DFT results

formula; space group; method; result
BaBiO4B; C2/m, monoclinic; r2SCAN; "number of 5p electrons per barium atom in filled states 5.9; centre of gravity of the occupied Ba 5p states with respect to the top of the valence band -10.46 eV; number of 6s electrons per bismuth atom in filled states 1.7; centre of gravity of the occupied Bi 6s states with respect to the top of the valence band -8.06 eV; number of 6p electrons per bismuth atom in filled states 1.5; centre of gravity of the occupied Bi 6p states with respect to the top of the valence band -2.80 eV"
Sn2InCu; R3m, rhombohedral; r2SCAN; "number of 3d electrons per copper atom in filled states 9.7; occupied Cu 3d band centre relative to E_F -3.54 eV; number of 5s electrons per indium atom in filled states 1.4; occupied In 5s band centre relative to E_F -4.55 eV; number of 5p electrons per indium atom in filled states 1.6; occupied In 5p band centre relative to E_F -3.66 eV"